Simulation summary

formula & space group & case & functional & remark & result \\
\hline
GeSbSe & C2/m & - & r2SCAN+rVV10 & - & formation energy from the elements -0.09 eV/atom \\
CoNiBeSi & F$\bar{4}$3m & - & BEEF-vdW & - & mean atomic volume 10.0 Å^3/atom \\
NdIG (Nd$_3$Fe$_5$O$_{12}$) & - & - & r2SCAN+U & 4f moments left out & largest local moment 3.99 μ_B; μ_0M_s 0.23 T; energy of the lowest non-ferromagnetic order relative to the ferromagnetic state -193 meV per magnetic atom \\
Zr$_3$Sb$_4$ & I$\bar{4}$3d & - & r2SCAN+rVV10 & - & formation energy from the elements -0.62 eV/atom \\
V$_5$O$_9$ & C2/c & - & r2SCAN meta-GGA & - & weighted surface energy γ̄ (Wulff shape) 0.89 J/m2; fraction of the Wulff shape covered by the predominant {hkl} family 23 %; flatness of the Wulff construction 1.22; equilibrium crystal shape (ECS) elongation 1.17; equilibrium morphology sphericity 0.92; 5 nm particle formation energy -2.515 eV/atom \\
lithium borocarbide & Cmce & - & r2SCAN meta-GGA & - & formation energy from the elements -0.24 eV/atom \\
KBa$_7$Bi$_3$Se$_3$ & R3 & - & r2SCANh & - & mean atomic volume 39.5 Å^3/atom \\
Ti24Nb2O53 & C2 & - & r2SCAN+U & - & shear elastic modulus 59 GPa; Young's modulus 160 GPa \\
Ti$_2$Ir$_2$SnTe & I$\bar{4}$2d & - & r2SCAN meta-GGA & - & formation energy from the elements -0.82 eV/atom \\
InSiAsO$_6$ & P$\bar{3}$1c & - & HSE06 hybrid DFT & - & magnetic moment 0.00 μ_B/atom \\
InNbMoO7 & P-3 & - & r2SCAN meta-GGA & - & optical dielectric constant calculated with r2SCAN 4.49 \\
mcbirneyite (copper(II) orthovanadate) & - & - & r2SCAN+U & - & magnetic moment 0.00 μ_B/atom \\
TaZnAl$_2$ & P4/mmm & - & r2SCAN meta-GGA & - & magnetic moment 0.00 μ_B/atom \\
LiNd$_3$SiS$_7$ & P6$_3$ & - & r2SCAN meta-GGA & 4f levels left out & calculated band gap 2.22 eV \\
Li$_4$SrCu$_3$F$_{12}$ & Im$\bar{3}$ & - & r2SCAN, with faces that a learned potential relaxed and DFT didn't & - & E$_f$ (5 nm NP, from slabs relaxed by MLIP, not DFT) -2.693 eV/atom \\
dititanium trioxide & Immm & (1 3 0) face, on: cation, u: Ti 3 & r2SCAN+U with 3 eV on Ti & - & E$_{ad}$ of CO on a metal(loid) cation -0.68 eV \\
YHf$_2$ZrN$_4$ & P2$_1$/m & (0 0 1) face & r2SCAN meta-GGA & - & surface energy σ 1.32 J/m2 \\
LiTl2In3F12 & R-3m & - & r2SCAN meta-GGA & - & mean atomic volume 17.8 Å^3/atom \\
Gd$_2$MgHfO$_6$ & P2$_1$/c & (1 1 1) face, against: GaAs & HSE06, as a correction to r2SCAN & - & E$_{vac}$ − E$_{VBM}$ (HSE06) 7.62 eV; depth of the HSE06 conduction band minimum below the vacuum level 1.28 eV \\
Ba$_4$Zn$_4$Ge$_{19}$ & I$\bar{4}$3m & P at the Ge position & the study of a defect (r2SCAN, against HSE06's band edges) & - & defect formation energy (DFE) with E$_F$ at the center of the band gap, under defect-favoring growth conditions -0.25 eV \\
V$_7$S$_8$ & P$\bar{1}$ & - & r2SCAN meta-GGA & - & bulk modulus B 71 GPa \\
CsIr2O6 & Fd-3m & neutral O vacancy & r2SCAN meta-GGA & - & M$_{tot}$(with vacancy) − M$_{tot}$(pristine) 0.00 μ_B \\
ZrTaC$_2$ & I4$_1$/amd & (0 0 1) face & r2SCAN meta-GGA & - & WF 3.39 eV \\
Ba16SrCu8Te7O48 & P4/mmm & - & r2SCAN+U & - & calculated density 6.66 g/cm3; formation energy with respect to competing phases 64 meV/atom; Fermi-level density of states 0.09 per eV per atom \\
Ba3NF3 & P21/m & - & r2SCANh & - & formation energy from the elements -2.89 eV/atom \\
UNi$_2$Zn$_3$ & Imm2 & (1 0 1) face & r2SCAN meta-GGA & - & surface energy σ 1.34 J/m2 \\
Pd$_4$Pt$_2$Au$_3$Bi & Imm2 & - & r2SCAN+rVV10 & - & shear elastic modulus 48 GPa; Young's modulus 131 GPa \\
TaO(AsO4) & Cmc21 & neutral O vacancy, O-rich & r2SCAN meta-GGA & - & formation energy 2.26 eV \\
Sc$_2$Mo$_6$N$_9$ & P6$_3$/mcm & - & r2SCAN meta-GGA & - & mean atomic volume 10.5 Å^3/atom \\
Ca$_4$ScGa$_3$O$_{10}$ & P2$_1$/c & (0 1 0) face & r2SCAN meta-GGA & - & surface energy σ 1.27 J/m2 \\
WTcIr$_2$ & P4/mmm & - & r2SCAN meta-GGA & - & mean E$_{vac}$ for a set of vacancies 2.92 eV \\
Ni$_5$Zn$_8$ & I$\bar{4}$3m & - & DFT-LDA & - & calculated band gap 0.00 eV \\